Computed values

Cu3AsS4 (Pc) | r2SCAN+D4 (remark: doubtful: it includes the strain energy of another functional's geometry) | ΔE relative to the I-42m configuration: 62.40 meV/atom
HgLi2Br4 (Aem2) | mBEEF (remark: doubtful: it includes the strain energy of another functional's geometry) | ΔE relative to the I-42m configuration: 15.43 meV/atom
Ga4SnSb2Te (Fmm2), Fmm2 order | DFT (PBEsol) | ΔE relative to the I-42m configuration: 13.16 meV/atom
InCd2NaS4 (Pmm2) | SevenNet-l3i5 (machine-learned potential) | ΔE relative to the I-42m configuration: 49.60 meV/atom
Cu2ZnSiTe4 (Ama2) | PBE0 (remark: doubtful: it includes the strain energy of another functional's geometry) | ΔE relative to the I-42m configuration: 4.688 meV/atom
NaZn2AlSe4 (Ama2) | hybrid DFT (HSE06) (remark: doubtful: it includes the strain energy of another functional's geometry) | ΔE relative to the I-42m configuration: 59.54 meV/atom
Hg4SSeTe2 (C2) | WC (remark: doubtful: it includes the strain energy of another functional's geometry) | ΔE relative to the I-42m configuration: -11.52 meV/atom
Al4AsSb3 (Pc) | hybrid DFT (HSE06) | ΔE relative to the I-42m configuration: 4.107 meV/atom
TlHg2LiTe4 (Ama2) | hybrid DFT (HSE06) (remark: doubtful: it includes the strain energy of another functional's geometry) | ΔE relative to the I-42m configuration: 4.886 meV/atom
HgLi2SiSe4 (C2) | DFT (r2SCAN) | ΔE relative to the I-42m configuration: 0.700 meV/atom
Cu2CdSnS4 (Ama2) | MACE-MPA-0 (machine-learned potential) | ΔE relative to the I-42m configuration: 78.01 meV/atom
SnHgAg2Te4 (Pmm2) | SevenNet-0 (machine-learned potential) | ΔE relative to the I-42m configuration: 13.13 meV/atom
Cd4AsSe2I (C2) | B1WC (remark: doubtful: it includes the strain energy of another functional's geometry) | ΔE relative to the I-42m configuration: -3.105 meV/atom
Bi4Mg2CaSrCs4 (P1) | DFT (PBEsol) | ΔE relative to the I-42m configuration: 4.731 meV/atom
Cu2CdSnTe4 (P1) | rev-vdW-DF2 (remark: doubtful: it includes the strain energy of another functional's geometry) | ΔE relative to the I-42m configuration: 37.44 meV/atom
Cd3HgTe4 (Pmm2) | Stillinger-Weber (force field) | ΔE relative to the I-42m configuration: 0.006 meV/atom
Cd2GeSe4 (Ama2) | DFT (r2SCAN) | ΔE relative to the I-42m configuration: 106.4 meV/atom
AlCd2AgS4 (Ama2) | hybrid DFT (HSE06) | ΔE relative to the I-42m configuration: 67.09 meV/atom
GaCuZn2Se4 (Pmm2) | r2SCAN+rVV10 (remark: doubtful: it includes the strain energy of another functional's geometry) | ΔE relative to the I-42m configuration: 40.69 meV/atom